First-principles data

largely disordered IrZr gate on amorphous ZrO₂; r2SCAN (remark: a learned potential made the glass; this method failed its lab check); EWF 3.722 eV
crystalline Zr3TiN4 on amorphous HfO2; r2SCAN (remark: a learned potential made the glass; this method failed its lab check); EWF 3.466 eV
crystalline Ru₃Nb gate on amorphous ZrO₂, interfacial oxygen 4.5 nm⁻²; r2SCAN (remark: a learned potential made the glass; this method failed its lab check); EWF 4.471 eV
largely disordered Au₃Nb gate on amorphous Al₂O₃, interfacial oxygen 7 nm⁻²; r2SCAN (remark: a learned potential made the glass; this method failed its lab check); EWF 5.776 eV